HSE run on Si3N4 on the polar faces of Al0.25Ga0.75N, Si atom (bonded to 3 N at 1.86 to 2.04 Å; 0.0 Å from the defect's centre; 1.0 Å into the amorphous Si3N4 from the interface at the N face (000-1) of Al0.25Ga0.75N) at a Si dangling bond (backed by three N) (charge -1; 1.0 Å into the amorphous Si3N4 from the interface at the N face (000-1) of Al0.25Ga0.75N) in a stack (remark: one small model of the interface) finished: IAO-derived net atomic charge q(Si) in the ground state = 0.65 e
r²SCAN run on N_O in a-In2O3, at the position of a host O atom formerly bound to In (2.09 Å), In (2.10 Å) and In (2.17 Å) (remark: a learned potential made the glass; not checked against measurements, and a related check on crystals missed; the RPA puts such levels lower in energy; one site in one model; in a larger cell the conduction band may take its electrons) finished: E_CBM - E(+/−) = 0.23 eV
r²SCAN on HSE06 geometries run on wurtzite GaN [P63mc], Ni on Ga's site, charge -1, spin 1, about C1 symmetry, nucleus: N with 3 Ga at 1.91 Å and 1 Ni at 2.02 Å, 2.02 Å from the atom with the most spin (remark: in a test radical the isotropic part was over 25% off the all-electron value) finished: a_iso(¹⁴N) = 11.1 MHz, axial part b of the ¹⁴N hyperfine interaction (A∥ = a_iso + 2b) = 2.24 MHz
optB88-vdW//rev-vdW-DF2 run on MoO2Br2* dissociation into MoO2Br* and Br* on the Si-terminated (112) surface of tetragonal MoSi2 with 12.1 preadsorbed O atoms per nm², periodic surface cell of 1.24 square nanometres (remark: the same calculation in rev-vdW-DF2 missed its lab check on clean surfaces' barriers; the layer has a lower arrangement that the search missed; the surface itself rearranges; the layer rearranges into a higher form than its reference, and a lower one may exist; may include a further rebuilding of the surface; it binds differently on the clean surface) finished: change in transition-state energy from the clean surface, with both energies relative to the gas = 3.26 eV
scalar-relativistic Hartree-Fock run on isolated neutral C–Pd atom pair, lowest unrestricted SCF solution located (remark: unlike r2SCAN's) finished: number of excess majority-spin electrons at a distance of 0.7 Å = 2, number of excess majority-spin electrons at a distance of 1.1 Å = 2, number of excess majority-spin electrons at a distance of 1.2 Å = 2, number of excess majority-spin electrons at a distance of 1.3 Å = 2, number of excess majority-spin electrons at a distance of 1.4 Å = 2, number of excess majority-spin electrons at a distance of 1.5 Å = 2
PBE0-D3(BJ)//ωB97X-D3(BJ) run on gas-phase dissociative ionization e⁻ + EtCpH → C7H9 (SMILES C[CH]C1=CC=CC1) + H⁺ + 2 e⁻, parent molecule: 1-ethylcyclopentadiene finished: 0 K thermochemical threshold energy = 16.76 eV
GGA-PBEsol run on anatase TiO2 with 2 Ba for Ti and 2 O vacancies in 8 formula units, lowest arrangement found, stress-free, space group P-1 (remark: not checked against measurements; the anatase cell is probably only metastable) finished: effective number of nearest neighbors around Ba = 6.5, largest barium shift from the ideal position = 0.64 angstrom, largest oxygen shift from the ideal position = 1.53 angstrom
optB88-vdW//rev-vdW-DF2 run on NH3* → NH2* + H* on Ru(10-15) already carrying 5.9 × 10¹⁴ C2H5/cm², periodic surface cell of 1.35 square nanometres (remark: the same calculation in rev-vdW-DF2 missed its lab check on clean surfaces' barriers; the layer has a lower arrangement that the search missed; the layer rearranges into a higher form than its reference, and a lower one may exist; the search may have missed a lower arrangement of the layer; any barrier to entering the layer is left out) finished: ETS − E(gas-phase reactant) = 0.20 eV
ωB97M-V/C-PCM//B3LYP-D4 run on Si-O bond breaking by HF2⁻(aq) in SiO2 modeled as a Si(OH)3-OSi(OH)3 cluster, associative attack at 1 molar etchant, with 3 more water molecules included explicitly (remark: this method missed its lab check) finished: free energy of the product complex with respect to the isolated reactants at 25 °C = -4.2 kJ mol⁻¹
a collision-limit estimate on CCSD(T)//PBE0-D3(BJ) with Lindemann falloff run on the gas-phase reaction RuF3 → RuF2 + F (remark: not checked against measurements; spin-orbit coupling is treated only roughly) finished: log k upper limit (base 10, k in s⁻¹) at 300 °C and 100 Pa N2 = -14.3
PBEsol (partly with r²SCAN force constants) + T-matrix and Boltzmann transport run on rutile germanium oxide, C replacing O, with 1 × 10²⁰ cm⁻³ of charge-neutral defects (remark: the same calculation in r2SCAN missed its lab check; the change in the bonds probably reaches beyond the atoms calculated) finished: mean inverse phonon lifetime at 1.5 THz from defect-induced force-constant changes alone = 0.44 ns⁻¹, mean inverse phonon lifetime at 2 THz from defect-induced force-constant changes alone = 1.5 ns⁻¹, mean inverse phonon lifetime at 3 THz from defect-induced force-constant changes alone = 13 ns⁻¹, mean inverse phonon lifetime at 4 THz from defect-induced force-constant changes alone = 64 ns⁻¹, mean inverse phonon lifetime at 6 THz from defect-induced force-constant changes alone = 47 ns⁻¹, mean inverse phonon lifetime at 8 THz from defect-induced force-constant changes alone = 36 ns⁻¹
DD-RSH-CAM run on ZnInGaO4 [R3m], Be on In's site finished: nearest-neighbour Be–O distance, charge state +3 = 1.61 angstrom, off-centre displacement of the Be atom at charge +3 = 0.80 angstrom, nearest-neighbour Be–O distance, charge state +2 = 1.63 angstrom, off-centre displacement of the Be atom at charge +2 = 0.67 angstrom, nearest-neighbour Be–O distance, charge state +1 = 1.67 angstrom, off-centre displacement of the Be atom at charge +1 = 0.64 angstrom